Calculated properties

According to DFT (r2SCAN), NiPtOCl2 (space group C2/c) has a density of 6.133 g/cm³, a mean distance to the nearest neighbour of 2.038 Å, a lattice constant a of 8.645 Å, a lattice constant b of 9.024 Å, a lattice constant c of 6.215 Å and a β of the conventional cell of 130.5 °. At the DFT (r2SCAN) level, NbCoCu4 (space group F-43m) (-3% biaxial strain in the (001) plane) shows a density of 9.483 g/cm³, a mean distance to the nearest neighbour of 2.402 Å, a shortest distance from Nb to its first shell of neighbours of 2.696 Å, a longest distance from Nb to its first shell of neighbours of 2.850 Å and a strain normal to the (001) plane of 2.683 %. According to DFT-PBEsol, SnW2Hf (space group P21/m, #11) has a density of 15.06 g/cm³, a mean distance to the nearest neighbour of 2.758 Å, a lattice constant a of 4.527 Å, a lattice constant b of 3.333 Å, a lattice constant c of 9.971 Å and a β of the conventional cell of 103.0 °. According to hybrid DFT (HSE06), ordered Cd0.8Zn0.2Se0.6S0.2Te0.2 (space group C2, #5) (C2 order with 40% unlike pairs) has a density of 5.382 g/cm³, a mean distance to the nearest neighbour of 2.590 Å, a lattice constant a of 6.075 Å, a lattice constant b of 30.50 Å, a lattice constant c of 6.071 Å and a β of the conventional cell of 90.02 °. At the DFT (r2SCAN) level, Al2Rh4FeIn (space group P4/mmm, #123) (remark: not the ground state) shows a density of 9.353 g/cm³, a mean distance to the nearest neighbour of 2.619 Å, a lattice constant a of 4.306 Å, a lattice constant c of 6.093 Å and a mean distance from the In site to its 8 nearest neighbours of 2.675 Å. According to DFT-PBEsol, PbPdMgLi (space group F-43m, #216) has a density of 8.078 g/cm³, a mean distance to the nearest neighbour of 2.845 Å, a lattice constant a of 6.570 Å and a mean distance from the Pd site to its 8 nearest neighbours of 2.845 Å. At the DFT (r2SCAN) level, Ni8In (space group I4/mmm) (spins alternating (001) planes) shows a density of 9.465 g/cm³ and a mean distance to the nearest neighbour of 2.420 Å. According to DFT-PBEsol, Co4W (space group I4/m, #87) has a density of 12.50 g/cm³, a mean distance to the nearest neighbour of 2.451 Å, a lattice constant a of 5.634 Å, a lattice constant c of 3.512 Å and a mean distance from the Co site to its 12 nearest neighbours of 2.504 Å. At the DFT (r2SCAN) level, Cd3Pt (space group I4/mmm, #139) shows a density of 11.96 g/cm³, a mean distance to the nearest neighbour of 2.925 Å, a lattice constant a of 4.136 Å, a lattice constant c of 8.638 Å and a mean distance from the Cd site to its 12 nearest neighbours of 2.968 Å. According to DFT (r2SCAN), ZnTe (space group P63/mmc, #194) has a density of 6.763 g/cm³, a mean distance to the nearest neighbour of 2.872 Å, a lattice constant a of 4.056 Å, a lattice constant c of 6.653 Å and a shortest distance from Zn to another atom of 2.872 Å. When ZnTe (cubic, F-43m) is measured, the density is 5.51 g/cm³ (298 K). At the DFT-PBEsol level, Cu4YCd (space group F-43m, #216) shows a density of 8.415 g/cm³, a mean distance to the nearest neighbour of 2.647 Å, a lattice constant a of 7.111 Å and a mean distance from the Cd site to its 16 nearest neighbours of 2.979 Å. At the DFT (r2SCAN) level, ordered YAs0.125P0.375Sb0.5 (space group I4/mmm, #139) shows a density of 5.300 g/cm³, a mean distance to the nearest neighbour of 2.980 Å, a lattice constant a of 8.455 Å, a lattice constant c of 11.97 Å and a mean distance from the Y site to its 6 nearest neighbours of 2.991 Å. According to DFT (r2SCAN), ordered SnS0.4Te0.6 (space group R-3m, #166) has a density of 5.966 g/cm³, a mean distance to the nearest neighbour of 3.032 Å, a lattice constant a of 4.355 Å, a lattice constant c of 52.90 Å and a mean distance from the Sn site to its 6 nearest neighbours of 3.075 Å. According to DFT (r2SCAN), Zr2La2O7 (space group C2/m, #12) has a density of 4.745 g/cm³, a mean distance to the nearest neighbour of 2.059 Å, a lattice constant a of 7.187 Å, a lattice constant b of 10.03 Å, a lattice constant c of 5.651 Å and a β of the conventional cell of 100.5 °. In the lab, Zr2La2O7 (Fd-3m) shows a density of 5940 kg/m³. At the r2SCAN+D3(BJ) level, ordered AlTe0.5Se0.5 (space group P-3m1, #164) shows a density of 3.868 g/cm³, a mean distance to the nearest neighbour of 2.544 Å, a lattice constant a of 3.911 Å, a lattice constant c of 16.88 Å and a mean distance from the Al site to its 4 nearest neighbours of 2.560 Å. According to DFT (r2SCAN), GaNbF3 (space group Pm-3m, #221) has a density of 4.795 g/cm³, a mean distance to the nearest neighbour of 2.294 Å, a lattice constant a of 4.237 Å and a mean distance from the Ga site to its 12 nearest neighbours of 2.996 Å.